crystal & case & functional & remark & ΔG° at 25 °C [kJ/mol] \\
\hline
aqueous conversion of [Ge(C2H4NO2)(OH)3] (trigonal bipyramidal, singlet, ligand bound by 1 O on N and 1 carbonyl O, protonated at amide N) to [Ge(C2H4NO2)(OH)3(H2O)] (octahedral, singlet, ligand bound by 1 O on N and 1 carbonyl O, protonated at amide N) & balanced by liquid water; ligand, in any protonation state: acetohydroxamate & r2SCAN-D4/SMD//B3LYP-D4 with no outer waters & not checked against measurements & 21.2 \\
aqueous conversion of [Ta(NH2O)(OH)4(H2O)] (distorted pentagonal bipyramidal, singlet, ligand bound by 1 O on N and 1 amine N) to [Ta(NH2OH)(OH)5] (octahedral, singlet, ligand bound by 1 amine N, protonated at O on N) & balanced by liquid water; ligand, in any protonation state: hydroxylamine & PBE0-D3(BJ)/SMD//B3LYP-D4 with no outer waters & not checked against measurements & 13.9 \\
aqueous conversion of [Zn(C3H4N2)(OH)(H2O)3]⁺ (trigonal bipyramidal, singlet, ligand bound by 1 ring N, protonated at ring N) to [Zn(C3H3N2)(H2O)5]⁺ (octahedral, singlet, ligand bound by 1 ring N) & balanced by liquid water; ligand, in any protonation state: imidazole & ωB97M-V/SMD//B3LYP-D4 with 12 explicit outer waters and a learned potential's vibrations & not checked against measurements; unsure by about 10 kJ/mol & 13.0 \\
aqueous conversion of [Ga(C3H4N2)(OH)(H2O)4]²⁺ (octahedral, singlet, ligand bound by 1 ring N, protonated at ring N) to [Ga(C3H4N2)(OH)(H2O)3]²⁺ (trigonal bipyramidal, singlet, ligand bound by 1 ring N, protonated at ring N) & balanced by liquid water; ligand, in any protonation state: imidazole & PBE0-D3(BJ)/SMD//B3LYP-D4 with no outer waters & not checked against measurements & 7.5 \\
aqueous conversion of [WO3(C2H4NO2)(OH)]²⁻ (distorted octahedral, singlet, ligand bound by 1 amine N and 1 carboxyl O) to [WO2(C2H4NO2)(OH)3]²⁻ (octahedral, singlet, ligand bound by 1 amine N) & balanced by liquid water; ligand, in any protonation state: glycinate & r2SCAN-D4/SMD//B3LYP-D4 with no outer waters & not checked against measurements & 20.6 \\
aqueous conversion of [Cu(C3H2O4)(H2O)2]⁻ (T-shaped, singlet, ligand bound by 1 carboxyl O) to [Cu(C3H2O4)(H2O)3]⁻ (tetrahedral, singlet, ligand bound by 1 carboxyl O) & balanced by liquid water; ligand, in any protonation state: malonate & ωB97M-V/SMD//B3LYP-D4 with 12 explicit outer waters and a learned potential's vibrations & not checked against measurements; unsure by about 10 kJ/mol & 6.0 \\
the aqueous conversion of [Cu(HS)(H2O)] (linear, singlet) to [Cu(HS)(H2O)2] (T-shaped, singlet) & balanced by liquid water; ligand, in any protonation state: sulfide & ωB97M-V/SMD//B3LYP-D4 with 12 explicit outer waters and a learned potential's vibrations & not checked against measurements; unsure by about 10 kJ/mol & 22.0 \\
aqueous conversion of [TiF(OH)3(H2O)2] (distorted octahedral, singlet) to [TiF(OH)3] (tetrahedral, singlet) & any H2O consumed or released counted as liquid water & r2SCAN-D4/SMD//B3LYP-D4 with no outer waters & not checked against measurements & -0.4 \\